Calculated properties

## Gd₄NiGa (space group F-43m, cubic)
PBE+U results
magnetization M: 4.99 μB per atom

## HfVS₄, ultrathin sheet, isotropic in-plane strain of +2%
GGA-PBE results
magnetization M: 0.17 μB per atom

## inverse spinel Fe₃O₄, 6 GPa
GGA-PBE results
magnetization M: 0.57 μB per atom
experiment: Fe3O4 (Fd-3m) at ambient pressure: saturation moment per atom 0.6 μB (0 K)

## Pb₂RuSnO₆ (space group C2/m, monoclinic)
GGA-PBEsol results
magnetization M: 0.20 μB per atom

## Pt₂MnGa (space group Fm-3m, cubic), in the Co₂MnGa lattice
WC results
magnetization M: 0.89 μB per atom

## Co₃Ni₂Cu₃Al₈ (space group Pmm2, orthorhombic), 10 GPa
r²SCAN results
magnetization M: 0.09 μB per atom

## HfVTiO₆ (space group P3m1, trigonal), 10 GPa
r2SCAN+rVV10 results
magnetization M: 0.11 μB per atom

## Mn₆Ga₂CN (space group P4/mmm, tetragonal), -2.25% strain applied along the [001] axis
GGA-PBE results
magnetization M: 0.70 μB per atom

## Sr₂TiFeO₆ (space group P4/mmm, tetragonal)
rVV10 results
magnetization M: 0.33 μB per atom

## Nb2VCN2 (space group I4mm)
LDA (VWN) results
magnetization M: 0.00 μB per atom

## Mn2Co4GaSi (space group R-3m)
r²SCAN results
magnetization M: 1.14 μB per atom

## W2V2Se3Te5 (space group P3m1)
LDA results
magnetization M: 0.12 μB per atom

## Mn₂V₂GeSi (space group P4mm, tetragonal)
GGA-PBE results
remark: not the ground state
magnetization M: 0.50 μB per atom

## SrNi₂S₃O₉ (space group P2₁, monoclinic)
PBE+U results
magnetization M: 0.00 μB per atom

## MnTiO₃-II, 4 GPa
r²SCAN results
magnetization M: 0.00 μB per atom

## Mn₃SnO (space group R-3m, rhombohedral), in the Mn₃SnC lattice
GGA-PBE results
magnetization M: 0.00 μB per atom